We ran r2SCAN meta-GGA on the recoil ejection of F from the surface of clean Ru(0001) surface after addition of 1.3 F/nm² (topmost F, bonded to 3 Ru atoms of the slab, initial velocity along the outward normal, 0.76 nm² supercell, T = 0 K) and found that its mean length of its F–Ru bonds with the surface prior to the kick is 2.26 Å, its Bader charge on the kicked F atom before the kick is -0.67 e and its average net atomic charge (Bader) per Ru atom bonded to it before the recoil is applied is 0.13 e.